Computed values

r²SCAN+rVV10 run on (NH4)4Rh(NO3)Cl6 (R32) finished: rhodium 4d occupation number per atom = 7.6, centroid of the occupied Rh 4d PDOS (E_VBM = 0) = -1.89 eV, oxygen 2p occupation number per atom = 4.5, centroid of the occupied O 2p PDOS (E_VBM = 0) = -4.16 eV, nitrogen 2p occupation number per atom = 3.7, centroid of the occupied N 2p PDOS (E_VBM = 0) = -8.33 eV
r2SCAN meta-GGA run on Y4Mo2Ga3C3 (C2/c) finished: yttrium 4d occupation number per atom = 2.0, molybdenum 4d occupation number per atom = 5.0, centre of gravity of the occupied Mo 4d states with respect to the Fermi energy = -2.83 eV, gallium 4s occupation number per atom = 1.1, centre of gravity of the occupied Ga 4s states with respect to the Fermi energy = -6.27 eV, gallium 4p occupation number per atom = 2.2
r²SCAN+rVV10 run on In2PaBr4Cl2 (C2/m) finished: bromine 4p occupation number per atom = 5.2, centroid of the occupied Br 4p PDOS (E_VBM = 0) = -3.63 eV, chlorine 3p occupation number per atom = 5.3, centroid of the occupied Cl 3p PDOS (E_VBM = 0) = -4.08 eV
r²SCAN+U run on K2CuCl4·2H2O (P42/mnm) finished: potassium 3p occupation number per atom = 6.0, centroid of the occupied K 3p PDOS (E_VBM = 0) = -11.77 eV, copper 3d occupation number per atom = 9.2, centroid of the occupied Cu 3d PDOS (E_VBM = 0) = -3.44 eV, oxygen 2p occupation number per atom = 5.1, centroid of the occupied O 2p PDOS (E_VBM = 0) = -4.81 eV